DFT results

* HfZr2Se6 (R-3): PBE+D3(BJ) formation energy -1.34 eV atom⁻¹
* trigonal PdNiAl3 (P3m1, #156): PET-OMat-S (machine-learned potential) formation energy -0.68 eV atom⁻¹
* orthorhombic Ag2CuAl2 (001) (Immm, #71), 13.6 Å thick: PET-MAD-S 1.6 (machine-learned potential) E_surf 1.24 J/m²
* hexagonal cupric sulfide: LDA N(E) within ~0.4 eV of E_F 0.327 states/eV per atom
* orthorhombic Th3Rh3Al2Ga (Amm2, #38): PBEsol cell volume per atom 19.9 Å³/atom
* β-hafnium nitride iodide, isolated sheet, thickness 1 layer: LDA electron affinity (EA) 4.34 eV
* AlVC2 (P63mc), (10-10) surface, 8.5 Å film: PBEsol (remark: doubtful: the gap is so narrow that the bands may be crossed or inverted) calculated band gap 0.08 eV
* SiGe3 (P-4m2), neutral Si vacancy, 32-atom cell: PBEsol (remark: doubtful) net spin magnetic moment per cell 0.410 μ_B, largest local spin magnetic moment μ_spin 0.017 μ_B
* InGaS2 (R3m), sheet, 1 layer: PET-OMAD-S+D3(BJ) (machine-learned potential) cleavage energy 0.46 J/m²
* InAlO3 (R3c), Zn substituting for Al, 1 in 8: PBEsol (remark: doubtful) net spin magnetic moment per cell 1 μ_B
* cubic niobium stannide, point defect V_Sn^{0}, 32 atoms/cell: PBE N(E) within ~0.4 eV of E_F 1.207 states/eV per atom
* stishovite (silicon dioxide), (110) surface plane, 5.9 Å thick: PBEsol E_surf 1.05 J/m² [measured: SiO2 (amorphous, fused silica): mean surface energy 0.3 J/m² (approximate, solid-vapour)]
* ilmenite-type LN (0001) (R-3, #148), 9.4 Å thick: PBEsol E_surf 0.28 J/m²
* MgZnHgTe3 (Imm2), (100) surface, 6.7 Å film: PBE valence band maximum below the vacuum level 5.02 eV
* orthorhombic InGaAlP3 (Imm2, #44), point defect Sn_P (next to 2 Al and 2 In), 1 in every 15 substituted: LDA (remark: doubtful: it includes the strain energy of another functional's geometry) substitution energy E_sub 2.35 eV
* hexagonal TaNb3N4 (P-6m2, #187), point defect Hf_Nb, 1 in every 9 substituted: r²SCAN+rVV10 (remark: doubtful) N(E) within ~0.4 eV of E_F 0.188 states/eV per atom
* SnSi3Ge4 (Pmm2), neutral Sn-on-Ge antisite (next to 2 Si and 2 Sn), 32-atom cell, from the pure elements: PET-MAD-S 1.6 (machine-learned potential) E_form 0.53 eV
* monoclinic Pb2Bi2Te5 (Cm, #8), point defect Sn_Bi (site 2 of 2), 1 in every 8 substituted: rev-vdW-DF2 (remark: doubtful: it includes the strain energy of another functional's geometry) substitution energy E_sub 0.07 eV
* rock-salt zirconium mononitride: LDA N(E) within ~0.2 eV of E_F 0.332 states/eV per atom, mean Fermi speed 10.23 10⁵ m/s
* ZrTi3Te4P2, point defect V_Ti^{0} (site 3 of 3) in a sheet, pure-element reservoirs, 20-atom supercell: LDA (remark: doubtful: it includes the strain energy of another functional's geometry) E_form 3.92 eV
* tetragonal Li2Sn5 (100) (P4/mbm, #127), 5.1 Å thick: r²SCAN vacuum work function 3.92 eV
* tetragonal Ga3P2As (P-4m2, #115), point defect V_As^{0}, 24 atoms/cell: HSE06+D3(BJ) calculated largest energy gap near the Fermi level 0.729 eV, calculated HOMO-LUMO energy gap ΔE_HL 0.000 eV
* orthorhombic tellurium dioxide (TeO2) (P2_12_12_1, #19), (010) surface plane, 7.4 Å thick: PBEsol electron affinity (EA) 2.65 eV
* rhombohedral RuCoAl2 (R-3m, #166): r²SCAN N(E) within ~0.4 eV of E_F 0.538 states/eV per atom